{"compound": "Cl at the fcc Ir Σ9 (114)[11̄0] symmetric tilt GB", "system": "1 solute atom per 1.25 nm²", "method": "DFT-PBEsol", "remark": "the same calculation in r2SCAN missed its lab check", "solute segregation energy to the lowest-energy site from a substitutional site in bulk Ir (negative if bound) [eV]": -2.08}